First-principles data

Bi₂CuY₆ (P31m, trigonal), neutral Cu antisite on the Y site (14-fold site), 27-atom cell | PBEsol | spin polarisation near the Fermi level: -2.10 % | largest spin moment on one atom: 0.164 μB
NiPdCo₂ (P3m1, trigonal), Cu-for-Pd substitution (next to 3 Co and 9 Pd), 12.5% Cu | PBEsol | spin polarisation near the Fermi level: -59.34 % | net spin moment of the cell: 33.97 μB | largest spin moment on one atom: 1.792 μB
(101̄0)-oriented NiPd₅ surface (R32, rhombohedral), 6.7 Å film | PBEsol (remark: doubtful) | spin polarisation near the Fermi level: -46.94 %
(112̄0)-oriented Pd₂Co₃Fe surface (P3m1, trigonal), 3.9 Å film | PBEsol (remark: doubtful) | spin polarisation near the Fermi level: -68.72 %
ReSrBa₂O₆ (C2/m, monoclinic), neutral Cu at an interstitial site, 30-atom cell | r2SCAN (remark: doubtful: a missing or small moment may come from starting with too little spin, or none) | spin polarisation near the Fermi level: 27.32 %
L10 RhV, Co-for-vanadium substitution, 1 in 16 | r²SCAN+rVV10 | spin polarisation near the Fermi level: 2.59 % | largest spin moment on one atom: 1.649 μB
(1 0 0)-oriented AlZnFe₂ surface (I4̄m2, tetragonal), 5.4 Å film | vdW-DF2 (remark: doubtful) | spin polarisation near the Fermi level: -47.75 %
Pd₆VTa (P4/mmm, tetragonal) | SOGGA (remark: doubtful: the average over energy may be far from the value at the Fermi level itself, and can even change the other way) | spin polarisation near the Fermi level: 80.65 %
In₃CuSc₁₂ (P4/mmm, tetragonal) | PBEsol (remark: doubtful: the average over energy may be far from the value at the Fermi level itself, and can even change the other way) | spin polarisation near the Fermi level: 17.25 %
(1 0 0)-oriented Co₃Fe₅ surface (I4/mmm, tetragonal), 9.9 Å film | PBEsol (remark: doubtful) | spin polarisation near the Fermi level: -47.78 %
cubic perovskite FeSrO₃, P-for-O substitution, 1 in 24 | PBEsol (remark: doubtful) | spin polarisation near the Fermi level: -45.02 %
(112̄0)-oriented Ni₂PtCo₄ surface (R3m, rhombohedral), 6.4 Å film | r2SCAN (remark: doubtful) | spin polarisation near the Fermi level: -69.18 %
Ni₃Mo₄ (Cmmm, orthorhombic), Mn-for-Mo substitution (15-fold site), 1 in 16 | r2SCAN | spin polarisation near the Fermi level: -2.13 % | net spin moment of the cell: 9.607 μB | largest spin moment on one atom: 3.770 μB
NiCu3 (P4/mmm), (110) surface, 3.5 Å film | PBEsol | spin polarisation near the Fermi level: -56.23 % | largest spin moment on one atom: 0.391 μB
MnBaPF (P4/nmm, tetragonal), neutral vacant Mn site, 32-atom cell | r2SCAN (remark: doubtful: the average over energy may be far from the value at the Fermi level itself, and can even change the other way) | spin polarisation near the Fermi level: 64.94 %
Zr6Mn7 (R-3m), (10-11) surface, 8.4 Å film | HISS | spin polarisation near the Fermi level: -16.18 % | largest spin moment on one atom: 3.915 μB
Ni₇Pd (Fm3̄m, cubic), Au-for-Pd substitution, 1 in 4 | HSE06 (remark: doubtful: the average over energy may be far from the value at the Fermi level itself, and can even change the other way) | spin polarisation near the Fermi level: -43.48 %
2H-NbSe₂, Ru-for-Nb substitution, 1 in 8 | HSE06+D3(BJ) | spin polarisation near the Fermi level: -70.01 % | net spin moment of the cell: 4.955 μB | largest spin moment on one atom: 0.725 μB
SrPt2CuSi2, (10-10) film, about 11 Å thick (on the ordered crystal's own axes), with Co for the outermost Pt | HSE06 (remark: doubtful) | spin polarisation near the Fermi level: 3.25 %
(112̄0)-oriented CoSrGe₂ surface (R3̄m, rhombohedral), 6.0 Å film | vdW-DF-cx (remark: doubtful) | spin polarisation near the Fermi level: -25.13 % | largest spin moment on one atom: 0.525 μB
Au₂Pt (I4/mmm, tetragonal), Fe-for-Pt substitution, 1 in 9 | mTASK | spin polarisation near the Fermi level: -17.30 % | largest spin moment on one atom: 3.822 μB
Co₂Se₃, film, in (0001) orientation,, about 10 Å thick, with Cr for the outermost Co | r2SCAN | spin polarisation near the Fermi level: 57.58 %
Ce2GeCl2 (P-3m1) | rev-vdW-DF2 | spin polarisation near the Fermi level: 76.52 % | largest spin moment on one atom: 0.843 μB
PbFCl-type CeOCl (P4/nmm) | PBEsol | spin polarisation near the Fermi level: 98.76 % | largest spin moment on one atom: 0.897 μB